{"formula": "the product complex of the gas-phase ligand exchange Ta(CH3O)5 + SiH2Cl2 → Ta(CH3O)4Cl + SiH2ClOCH3", "case": "singlet", "xc": "ωB97X-D3(BJ)", "S − ΣS(free reactants) at 298 K, 1 bar [J/(mol K)]": -203.6, "d(O–Si) of the additional bond between the reactants [angstrom]": 1.92, "O-Si MBO (additional reactant–reactant bond)": 0.51, "Hirshfeld charge of the first reactant fragment [e]": 0.32}
{"formula": "the gas-phase protolysis SiHF2N(CH3)2 + HF → SiF3N(CH3)2 + H2", "xc": "ωB97M-V//ωB97X-D3(BJ)", "enthalpy change of the reaction at 298 K [kJ/mol]": -142.7, "reaction Gibbs energy ΔrG at 100 °C and 1 bar [kJ/mol]": -129.8, "reaction Gibbs energy ΔrG at 200 °C and 1 bar [kJ/mol]": -126.6, "reaction Gibbs energy ΔrG at 300 °C and 1 bar [kJ/mol]": -123.6, "reaction Gibbs energy ΔrG at 400 °C and 1 bar [kJ/mol]": -120.7}